DFT results

PBEsol on rescaled r2SCAN geometries run on Ti2N (space group P42/mnm), interstitial S, S takes a site of N and pushes that atom out, under 1 bar each of H2S and H2, if no compound forms (remark: not checked against measurements; the lowest interstitial has a host atom off its site, which may take a high barrier to reach; in the undisturbed crystal it would dissolve less, bind to vacancies more strongly and perhaps move faster) finished: log10 of the sulfur solubility (atoms per host atom) at 400 °C = -2.1, log10 of the sulfur solubility (atoms per host atom) at 800 °C = -2.1